DFT results

harmonic transition-state theory on RPBE//rev-vdW-DF2 predicts that the decomposition of surface-bound CH3CH2NHCH3 to surface-bound CH3NHCH2CH2 and hydrogen adatom on Ni(111) has a log10 of the forward rate constant in s⁻¹ (200 °C) of 3.6, a log10 of the forward rate constant in s⁻¹ (300 °C) of 5.2, a log10 of the forward rate constant in s⁻¹ (400 °C) of 6.3, a log10 of the backward rate constant in s⁻¹ (300 °C, per site at unit coverages) of 7.9 and a log10 of the reaction probability per collision from the gas (300 °C) of -11.6.
r2SCAN molecular dynamics predicts that the recoil ejection of O from the surface of (101) surface of α-cristobalite (SiO2) with 4.9 F nm⁻² (1.63 nm² slab at 0 K, O launched at 11.92 eV along the outward normal from 1.42 Å below the top atom, 2 bonds to substrate Si, single run) has a kinetic energy of the O along the normal (at 4.61 fs) of 9.98 eV, a kinetic energy of the O along the normal (at 10.01 fs) of 5.98 eV, a kinetic energy of the O along the normal (at 17.61 fs) of 2.52 eV, a kinetic energy of the O along the normal (at 26.79 fs) of 1.48 eV, a kinetic energy of the O along the normal (at 41.49 fs) of 0.70 eV and a kinetic energy of the O along the normal (at 62.49 fs) of 0.28 eV.
r2SCAN+rVV10 gives the reaction SiHCl3(g) → SiHCl2* + Cl* (dissociative adsorption) at two top atoms that surface each other across a trough (bare Si and bare Si) on otherwise H-covered Si(110) (1.25 nm² cell) (remark: this method missed its lab check on barriers) an activation barrier (from the adsorbed state) of 0.37 eV, a transition-state energy (relative to the separated reactants) of 0.07 eV, a reverse barrier of 2.25 eV and an overall barrier (largest rise from any state to a later one) of 0.37 eV.
DFT (PBEsol) predicts that Y-doped ferroelectric orthorhombic HfO2 (Pca2_1, 12.5% of cation sites) with charge-compensating vacancies on 3.12% of the O sites and the dopants successively filling adjacent cation planes perpendicular to the a axis (stress-free Hf28Y4O62 supercell, uniform polarization switching through the Pbcm phase, oxygen passing through the cation planes) (remark: not checked against measurements) has an energy of the reversed state relative to the start, with the dopants left in place of 33.6 meV per formula unit and a spontaneous polarization (half the charge switched along c) of 67.8 μC/cm².
HSE06-D3(BJ)//r2SCAN+rVV10 gives the etch step (*N)SiF3 + HF(g) + NH3(g) → *NH + NH3(g) + SiF4(g) (HF breaking the last Si-N back bond, with NH3 as the proton's relay; once the site has reacted with 2 HF; the site also has a dative bond) on β-Si3N4(0001) with 6.0 NH2 and 6.0 NH per nm² (1.50 nm² cell) (remark: r2SCAN+rVV10 missed its lab check on barriers; the reference surface relaxed to a lower form) an activation barrier (from the adsorbed state) of 0.86 eV, a transition-state energy (relative to the separated reactants) of -0.38 eV, a reverse barrier (from the adsorbed products) of 1.42 eV and an overall barrier (largest rise from any state to a later one, desorption included) of 1.34 eV.
ωB97M-V//ωB97X-D3(BJ) predicts that gaseous Nb(O)H3 (name: trihydridooxoniobium) (remark: not checked against measurements) has a vertical ionization energy of 11.73 eV, an adiabatic ionization energy (the cation is rearranged) of 8.32 eV, a vertical electron affinity of 1.16 eV, an adiabatic electron affinity of 1.62 eV and an anion vertical detachment energy of 1.93 eV.
B2GP-PLYP-D3(BJ)//ωB97X-D3(BJ) predicts that the gas-phase dissociative ionization e⁻ + SiMe(SH) → SiMe⁺ + SH + 2 e⁻ (remark: not checked against measurements) has a thermochemical threshold energy at 0 K of 10.70 eV.
a mean-field microkinetic model on r2SCAN+rVV10//rev-vdW-DF2 (worse than guessing on published processes) gives NiSi2 growth by thermal ALD on the silicon-terminated (111) surface of NiSi2 with Ni(C3H5)(C5H5) as the first precursor and SiH3Cl as the second (doses: 10 Pa for 2 s then 100 Pa for 10 s, with 5 s purges) (remark: this model missed its lab check; growth from the precursor alone may be false; the model has no sink for the precursor's carbon, so any that stays limits growth; some by-products' volatility is assumed; saturation is unsure, as dense layers rebuild the surface; no growth of NiSi2, with solid C favoured; that may be false, as this functional puts deposition too far uphill; a gap in growth may be false, as a full layer can jam in the model) a net Ni growth per cycle (200 °C) of 0.00 atoms/nm² and a net Si growth per cycle (200 °C) of 0.00 atoms/nm².